According to r²SCAN, the (100) surface of Y8AlSi2O16(AsO4) (P1) has a surface energy of 0.7 J/m2.
According to r²SCAN, the (11-23) surface of Al3O3N (R-3m) (remark: may be polar) has a surface energy of 2.5 J/m2.
According to r2SCAN+rVV10, the (001) surface of Ca3Sn2Se5 (I4/mmm) has a surface energy of 0.5 J/m2.
At the r²SCAN level, the (100) surface of Ti2SnO6 (P4_2/mnm) shows a surface energy of 1.0 J/m2.
At the r²SCAN level, the (103) surface of ZrAgH (P4/nmm) shows a surface energy of 1.4 J/m2.
According to r²SCAN, the (10-11) surface of NaSr7Ir4Nb4O24 (R3) has a surface energy of 1.3 J/m2.
According to r²SCAN, the (310) surface of Li6Cu4Be5Sn4SiS20 (I-4) (remark: may be polar) has a surface energy of 0.7 J/m2.
According to r²SCAN, the (0001) surface of Pt3Ga2Si4 (P-3m1) has a surface energy of 1.0 J/m2.